## Mo₂RhCo₅ (space group Amm2, no. 38), Ta_Mo (site 1 of 2), substituted fraction x = 1/8
r2SCAN results
remark: doubtful
substitution energy E_sub: -0.96 eV

## La2Cu2Ga (space group P4/mbm), (101) surface, 3.5 Å film
HSE06 results
DOS within ~0.2 eV of EF: 0.533 states/eV per atom

## Ge₂PtSe₂Te₂, ultrathin sheet
N12-SX results
calculated widest band gap in the vicinity of the Fermi level: 1.399 eV
calculated energy separation between the highest filled and lowest empty states: 1.399 eV

## InSnSb (space group P6₃mc, no. 186)
PET-MAD-S 1.6 (machine-learned potential) results
remark: without LO-TO splitting
highest optical phonon frequency at Γ: 139 cm-1

## Nb₂Se (space group P4/nmm, no. 129), ultrathin sheet, N = 2 layers
r2SCAN+D3(BJ) results
work function φ: 4.01 eV

## ordered In₀.₁₂₅Al₀.₈₇₅As (space group Pmm2, no. 25), Pb_In, substituted fraction x = 1/4
SOGGA results
calculated widest band gap in the vicinity of the Fermi level: 0.722 eV
calculated energy separation between the highest filled and lowest empty states: 0.000 eV

## ScFe5Ga7 (space group Cm), neutral Fe vacancy (next to 4 Fe and 6 Ga), 26-atom cell, from the pure elements
PBEsol results
ΔEf: 1.62 eV

## Ni₂AgCuIn₈ (space group P422, no. 89), (110) face, t_film = 13.9 Å
BEEF-vdW results
calculated bandgap energy: 0.00 eV

## Mg2Ga2S5 (space group P-3m1), sheet, 2 layers
LDA results
conduction band minimum below the vacuum level: 4.31 eV

## Sn₃Te₄ (space group R3̄m, no. 166), neutral Te_Sn (site 2 of 2), cell size N_atoms = 28
r2SCAN+rVV10 results
average outward movement of the atoms coordinating the defect site: 0.007 Å
greatest distance moved by any host atom: 0.066 Å

## TiMnRuSn (space group F4̄3m, no. 216), (110) face, t_film = 8.7 Å
r2SCAN results
remark: doubtful
magnetic moment: 0.64 Bohr magnetons per atom

## L12 UIr₃
MVS results
DOS within ~0.2 eV of EF: 1.393 states/eV per atom
average electron speed at the Fermi level: 2.463 10⁵ m/s

## Ti₃Ru (space group P4/mmm, no. 123), (110) face, t_film = 6.4 Å
r2SCAN results
DOS within ~0.2 eV of EF: 1.032 states/eV per atom

## KRhSe₂ (space group R3m, no. 160), Mn_Rh, dopant: Mn, 25%
optB88-vdW results
total spin magnetic moment of the cell: 4 μB
largest atomic spin magnetic moment: 3.824 μB

## ScPtPd₆ (space group P4/mmm, no. 123), neutral Pd_Pt, 32-atom supercell, referenced to the pure elements
vdW-DF2 results
remark: doubtful: it includes the strain energy of another functional's geometry
ΔEf: -0.06 eV

## Pd₃S (space group Cmcm, no. 63), Sb_Pd (9-fold site), substituted fraction x = 1/24
r2SCAN results
cell parameter a: 7.516 Å
b-axis length: 5.369 Å
c-axis lattice parameter: 6.379 Å
average nearest-neighbor distance at the 2-coordinate dopant site: 2.704 Å
relative variation of the volume per atom: 1.938 %